First-principles data

Crystal & Symmetry & measured & Method & Formation energy [eV/atom] \\
\hline
FeAl$_2$O$_4$ spinel & - & formation enthalpy -1969 kJ/mol, or -2.916 eV/atom (298 K) & DFT-LDA & -2.67 \\
PbBiO2Cl & Cmcm & - & optB86b-vdW & -1.43 \\
cubic Rb$_2$S & - & formation enthalpy -83.2 kcal/mol (298 K) & hybrid DFT (HSE06) & -1.08 \\
CuAl2-type Mn$_2$B & - & formation enthalpy -91.6 kJ/mol (tetragonal, 298 K) & MS2 & -0.38 \\